Calculated properties

[a study of an altermagnet's splitting in HSE06 (with r2SCAN+rVV10's k-mesh correction)] CrScS3 (P6322) (remark: from a coarse k-mesh): HSE06-calculated average altermagnetic (AM) splitting of opposite-spin bands = 0.039 eV
[a study of an altermagnet's splitting in HSE06 (with r2SCAN's k-mesh correction)] KBaCuMn2S4 (Cmme): HSE06-calculated average altermagnetic (AM) splitting of opposite-spin bands = 0.037 eV
[a test of r2SCAN+U's magnetic order (no splitting calculated)] iron(III) antimonate (P-421m): HSE06-calculated average altermagnetic (AM) splitting of opposite-spin bands = 0.000 eV
[a test of r2SCAN+U's magnetic order (no splitting calculated)] clinopyroxene FeMgSi2O6 (C2/c): HSE06-calculated average altermagnetic (AM) splitting of opposite-spin bands = 0.000 eV
[a test of r2SCAN's magnetic order (no splitting calculated)] TlMn2AsTe (P4mm): HSE06-calculated average altermagnetic (AM) splitting of opposite-spin bands = 0.000 eV
[a test of r2SCAN+rVV10's magnetic order (no splitting calculated)] VS2I2 (P-1): HSE06-calculated average altermagnetic (AM) splitting of opposite-spin bands = 0.000 eV
[a test of r2SCAN+U's magnetic order (no splitting calculated)] Co2LiO4 (C2/c): HSE06-calculated average altermagnetic (AM) splitting of opposite-spin bands = 0.000 eV
[a test of r2SCAN+rVV10's magnetic order (no splitting calculated)] CuRb2Br2Cl2 (Cmce): HSE06-calculated average altermagnetic (AM) splitting of opposite-spin bands = 0.000 eV
[a study of an altermagnet's splitting in HSE06 (with r2SCAN+U's k-mesh correction)] Mn2O5S (I41/amd) (remark: from a coarse k-mesh): HSE06-calculated average altermagnetic (AM) splitting of opposite-spin bands = 0.062 eV
[a study of an altermagnet's splitting in HSE06 (with r2SCAN+U's k-mesh correction)] V2SbO6 (P42/mnm) (remark: from a coarse k-mesh): HSE06-calculated average altermagnetic (AM) splitting of opposite-spin bands = 0.020 eV
[a study of an altermagnet's splitting in HSE06 (with r2SCAN+rVV10's k-mesh correction)] V2SI2 (I4mm) (remark: from a coarse k-mesh): HSE06-calculated average altermagnetic (AM) splitting of opposite-spin bands = 0.332 eV
[a study of an altermagnet's splitting in HSE06 (with r2SCAN's k-mesh correction)] ReCsI2Cl2 (C2/c): HSE06-calculated average altermagnetic (AM) splitting of opposite-spin bands = 0.070 eV
[a test of r2SCAN+U's magnetic order (no splitting calculated)] FeNiLa2O6 (P21/c): HSE06-calculated average altermagnetic (AM) splitting of opposite-spin bands = 0.000 eV
[a study of an altermagnet's splitting in HSE06 (with r2SCAN's k-mesh correction)] MnFeSiN3 (C2) (remark: from a coarse k-mesh): HSE06-calculated average altermagnetic (AM) splitting of opposite-spin bands = 0.065 eV
[a study of an altermagnet's splitting in HSE06 (with r2SCAN's k-mesh correction)] MoMn2Na2N4 (I-42m): HSE06-calculated average altermagnetic (AM) splitting of opposite-spin bands = 0.380 eV
[a study of an altermagnet's splitting in HSE06 (with r2SCAN+U+rVV10's k-mesh correction)] MnCl2 (Pnnm): HSE06-calculated average altermagnetic (AM) splitting of opposite-spin bands = 0.102 eV
[a study of an altermagnet's splitting in HSE06 (with r2SCAN+rVV10's k-mesh correction)] TiCl2F (P42/mmc): HSE06-calculated average altermagnetic (AM) splitting of opposite-spin bands = 0.104 eV
[a test of r2SCAN's magnetic order (no splitting calculated)] Ag3O4 (P21/c): HSE06-calculated average altermagnetic (AM) splitting of opposite-spin bands = 0.000 eV
[a test of r2SCAN's magnetic order (no splitting calculated)] Cu2OCl2 (Fddd): HSE06-calculated average altermagnetic (AM) splitting of opposite-spin bands = 0.000 eV
[a test of r2SCAN's magnetic order (no splitting calculated)] LuCoH3 (Cmcm): HSE06-calculated average altermagnetic (AM) splitting of opposite-spin bands = 0.000 eV
[a study of an altermagnet's splitting in HSE06 (with r2SCAN+U+rVV10's k-mesh correction)] MnBrCl (Pmn21): HSE06-calculated average altermagnetic (AM) splitting of opposite-spin bands = 0.073 eV
[a study of an altermagnet's splitting in HSE06 (with r2SCAN's k-mesh correction)] IrO2F2 (I41md) (remark: from a coarse k-mesh): HSE06-calculated average altermagnetic (AM) splitting of opposite-spin bands = 0.046 eV
[a test of r2SCAN's magnetic order (no splitting calculated)] MgCuP (Pnma): HSE06-calculated average altermagnetic (AM) splitting of opposite-spin bands = 0.000 eV
[a study of an altermagnet's splitting in HSE06 (with r2SCAN+U's k-mesh correction)] TaMo2O6 (P42nm): HSE06-calculated average altermagnetic (AM) splitting of opposite-spin bands = 0.093 eV